formula	symmetry	method	formation energy [eV per atom]
GaAuLa	P6_3/mmc, hexagonal	vdW-DF-C09	-0.76